crystal  symmetry  system  theory  remark  result
alpha-GaN  -  (H(i) + Li(Ga)) complex, charge +1, spin 1, about Cs symmetry, nucleus: N with 4 Ga at 1.94 to 1.96 Å, 3.0 Å from the atom with the most spin, mean of 2 alike  HSE06  -  net p spin on the atom (in its PAW sphere) 0.045 electrons
amorphous In-Ga oxide (In:Ga = 1:5)  -  O atom (bonded to 1 In and 2 Ga at 1.87 to 2.10 Å), defect-free, quenched sample 5  HSE06 on r²SCAN geometries  such values missed their lab check; a learned potential made the glass  quadrupole coupling C_Q of ¹⁷O 5.23 MHz
α-cristobalite SiO2(101) with 4.9 single silanols per nm²  -  reaction O-H* + SiMe2Cl2 → O-SiMe2Cl* + HCl (first ligand exchange), 1.63 nm² cell  transition-state theory on HSE06-D3(BJ)//r²SCAN+rVV10 with a CCSD(T) cluster correction  r2SCAN+rVV10 missed its lab check on barriers  log10 of the rate of crossing the barrier in s⁻¹ (from the gas at 1 Torr, per free site, 100 °C) -5.8; log10 of the rate of crossing the barrier in s⁻¹ (from the gas at 1 Torr, per free site, 200 °C) -4.5; log10 of the rate of crossing the barrier in s⁻¹ (from the gas at 1 Torr, per free site, 300 °C) -3.7; log10 of the rate of crossing the barrier in s⁻¹ (from the gas at 1 Torr, per free site, 400 °C) -3.0; log10 of the rate constant of crossing the barrier in s⁻¹ (from the adsorbed state, 100 °C) -1.0; log10 of the rate constant of crossing the barrier in s⁻¹ (from the adsorbed state, 200 °C) 1.8
clean hexagonal La2O3(0001)  -  O atom (bonded to H and C, and to La of the surface) of intact adsorbed acetic acid, coverage 0.83 per nm²  PBEsol ΔSCF on r²SCAN+rVV10 geometries  not checked against measurements; at best metastable, as a reacted form is lower; a little less sure, as it converged slowly  core-level O 1s binding-energy shift (relative to O bonded to H and C in gaseous AcOH) -3.15 eV
tantalum carbide (Ta2C)  No. 164  Y solute, rich limits set by the pure elements or spontaneous vacancies, ignoring other compounds  r2SCAN  this method missed its lab check  equilibrium activation energy of diffusion by Ta vacancies, from its most stable site (Ta-rich) 8.60 eV; equilibrium activation energy of diffusion by Ta vacancies, from its most stable site (C-rich) 7.51 eV
hafnium zirconium oxide (HfZrO4)  No. 7  (Sr(Hf) + Si(Hf)) complex, polar orthorhombic phase, Hf and Zr in alternate (001) planes, charge -2, C1 symmetry, local vibrational mode: the highest of 3  r2SCAN  its lab check passed, but had no case like this  isotope shift of the harmonic wavenumber (³⁰Si in place of ²⁸Si at the defect's Si) -6.2 cm-1
intermetallic NbAl3  No. 139  D022 structure, in shear on (010) along [100], other stresses relaxed  r2SCAN  -  true shear stress (at 21% shear strain) 24.6 GPa; true shear stress (at 24.5% shear strain) 26.2 GPa; true shear stress (at 26.3% shear strain) 26.3 GPa; true shear stress (at 28% shear strain) 26.2 GPa; true shear stress (at 29.8% shear strain) 25.6 GPa; true shear stress (at 31.5% shear strain) 24.7 GPa
Ga(OH)2(H2O)–PH2 + H2O (aqueous Ga–P cleavage, GaP cluster model)  -  1 further explicit water, in pure water, hydrolysis  ωB97M-V/C-PCM//B3LYP-D4  this method missed its lab check; in ωB97M-V/SMD it lies below a neighboring minimum, so is no barrier from that side; includes the metal's uptake of water; the metal may hold too few waters  Gibbs energy of the second transition state relative to the separated reactants (Ga-P breaks, 25 °C) 3.3 kJ/mol
a-HfO2 terminated by OH at an areal density of 6.7 nm⁻²  -  band of the bend of OH bonded to two Hf (the 2nd highest in wavenumber of 5 such; one mode per cell) at the reacting site after the step O-H* + O-HfCl3* → (O)2HfCl2* + HCl (earlier: HfCl4 binds at O-H and loses Cl as HCl), 1.2 nm² cell  r²SCAN+rVV10  such values missed their lab check in r2SCAN+rVV10; one small patch, and a learned potential made the glass; the product may have lower forms  harmonic wavenumber 878 cm-1; harmonic wavenumber with D in place of H 643 cm-1
Si(110) slab with H atoms on the remaining surface sites  -  band of the Si-H stretch of SiH bonded to Ge and two Si (one mode per cell) at the reacting site before the step Cl* + H* → HCl(g) (at two bonded surface atoms (Ge-Cl and Ge-H)), 1.3 nm² cell  r²SCAN+rVV10  not checked against measurements  infrared intensity (per cell, field normal to the surface) 6.1 km/mol
atomic Pd on a single SnS2 sheet (1T polytype, isolated adatom)  -  -  transition-state theory on HSE06//r²SCAN+rVV10 with r²SCAN+rVV10's prefactor  the same calculation in r2SCAN+rVV10 missed its lab check on barriers  rate per path of hopping in the easiest direction (25 °C) 0.0044 s⁻¹; rate per path of hopping in the easiest direction (100 °C) 5.1 s⁻¹; rate per path of hopping in the easiest direction (250 °C) 16000 s⁻¹; rate per path of hopping in the easiest direction (400 °C) 1.4e+06 s⁻¹
beta-Si3N4  -  (Ge(Si) + Ge(Si)) complex, charge -2, atom: Ge with 3 N at 1.95 to 2.00 Å, part of the defect  r2SCAN  -  Bader charge of Ge (ground state) 1.11 e
H substituting for one W atom at a depth of 3.1 Å in W(100)  -  H sits at the side of the vacancy, whose formation is included  BEEF-vdW on rescaled rev-vdW-DF2 geometries  the same calculation in rev-vdW-DF2 missed its lab check on pure metals  substitution energy (H taken from gaseous ½ H2, W returned to solid W) 3.17 eV; segregation energy (from the like site 4.6 Å deep, negative if this site is favored) -0.48 eV
diamond (C)  -  (Be(C) + As(C)) complex, charge 0, spin 1/2, about C3v symmetry, nucleus: C with 3 C at 1.51 to 1.54 Å and 1 Be at 1.62 Å, 2.49 Å from the atom with the most spin, mean of 3 alike  HSE06  -  principal ¹³C hyperfine value (smallest in size) 20.5 MHz; principal ¹³C hyperfine value (middle in size) 20.6 MHz; principal ¹³C hyperfine value (largest in size) 60.2 MHz; core-polarization part of the isotropic ¹³C hyperfine coupling -14.8 MHz
Hf impurity at the Mo(110)/bcc-Ta(110) coincidence-site-lattice interface  -  one solute atom per 0.63 nm², matched at 9:8 surface cells, rotated by 19.5°, Ta strained by 1.1% and 1.1%  r2SCAN  not checked against measurements; an idealized interface, with no sites tried inside the Ta; an atom of the conductor has entered the other material  segregation energy from a substitutional site in bulk Mo (negative if bound) (most stable site) 0.15 eV
Li-substituted wurtzite ZnO, 4.17% on cation sites, with 2.08% of O sites vacant to compensate  -  stress-free, one quasi-random Zn46Li2O47 cell, single domain  HSE06  not checked against measurements  piezoelectric constant e33 1.13 C/m²; piezoelectric constant e31 -0.55 C/m²; piezoelectric constant e15 -0.41 C/m²; piezoelectric constant e31,f of a clamped film -1.10 C/m²
the reaction SiH4* → SiH3* + H* on Si-terminated NiSi2(111) precovered with 5.2 CH2CHCH2 per nm²  -  1.15 nm² cell  RPBE//rev-vdW-DF2  the layer has a lower arrangement that the search missed; the surface itself rearranges; the search may have missed a lower arrangement of the layer  energy of the transition state relative to the gas-phase reactant 2.04 eV
polar Pca2_1 Hf0.5Zr0.5O2(001) slab between the (110) faces of two molybdenum electrodes shorted together  -  8 cation planes thick, ordered alloy, bcc Mo strained to fit the film, abrupt single-domain model, polarization counted from cubic fluorite, with Ti in place of the metal of the electrode's first plane at its top interface, polarized toward the top interface  PBEsol on r²SCAN+rVV10 geometries  not checked against measurements; a band edge is near the Fermi level in r2SCAN+rVV10, so carriers may spill into the film  out-of-plane electric field in the film (negative if it opposes the polarization) -5.5 MV/cm
a free-standing (-111) film of 6 cation layers cut from monoclinic (P21/c) ZrO2  -  bare, doped with 1 Ta for Zr and 1 N for O per 44 Å² cell, dopants in the second cation layer  r²SCAN on r²SCAN+rVV10 geometries  not checked against measurements  solution energy (taking up monoclinic TaON and giving off monoclinic ZrO2) 0.284 eV per Ta; change on doping in the vacuum-level step (face near the dopants minus far face) 0.12 eV
monoclinic Ga2O3  -  (Fe(Ga) + F(O)) complex, in its lowest form at each charge  r2SCAN  the supercell may bias an open shell's anisotropy; not checked against measurements  lowest principal value of the elastic dipole (positive if it expands the crystal) (charge 0) 4.5 eV; middle principal value of the elastic dipole (positive if it expands the crystal) (charge 0) 5.3 eV; highest principal value of the elastic dipole (positive if it expands the crystal) (charge 0) 8.2 eV
layered hexagonal (held flat) GaN with Zn on 8.33% of the cation sites and Hf on 8.33% of the cation sites  -  clamped to the wurtzite phase's (0001) plane at -2% biaxial strain, one quasi-random Ga40Zn4Hf4N48 cell  HSE06 on r²SCAN+rVV10 geometries  this method missed its lab check  calculated band gap (counting any defect levels) 2.80 eV
H3PO4-mediated Al–O bond scission in the Al2O3 model cluster Al(OH)F(H2O)-OAl(OH)2(H2O) in water  -  3 further explicit waters, etchant at 1 mol/L, a path on which the metal first binds the new group  B3LYP-D4/C-PCM  this method missed its lab check; the metal has fewer neighbors than in many solids, so may react far more easily than its film; the metal may hold too few waters; ωB97M-V's barriers on metals are below measured ones; forms with a further bridge, which can be much lower, were left out  Gibbs energy rise at 25 °C (between the two points that set ωB97M-V's barrier) 53.4 kJ/mol
zinc-blende AlP  F-43m  La on Al's site, neutral, 1e20 defects/cm³  r²SCAN + T-matrix and Boltzmann transport  this method missed its lab check  mean phonon-defect scattering rate from the force-constant change alone (1 THz) 1.9 ns⁻¹; mean phonon-defect scattering rate from the force-constant change alone (1.5 THz) 26 ns⁻¹; mean phonon-defect scattering rate from the force-constant change alone (2 THz) 610 ns⁻¹; mean phonon-defect scattering rate from the force-constant change alone (3 THz) 90 ns⁻¹; mean phonon-defect scattering rate from the force-constant change alone (4 THz) 100 ns⁻¹; mean phonon-defect scattering rate from the force-constant change alone (6 THz) 65 ns⁻¹
3C-GaP  -  (V(P) + Mg(Ga)) complex, charge -1, spin 1/2, about Cs symmetry, nucleus: Mg with 3 P at 2.52 to 2.55 Å, part of the defect, 3.28 Å from the atom with the most spin  PBEsol on HSE06 geometries  -  quadrupole coupling eQVzz/h of ²⁵Mg 5.10 MHz; net spin on the atom (in its Voronoi cell) 0.046 electrons